1. ZnInGaO4 [R3m], Si on Zn's site, ordered model, charge +2, no free-carrier scattering, 1e20 defects/cm³: r²SCAN + T-matrix and Boltzmann transport (remark: this method missed its lab check on dopants that give free carriers; the real, disordered material conducts heat much less well) average inverse relaxation time for phonon-defect scattering at 1.5 THz (mass term only) 0.16 ns⁻¹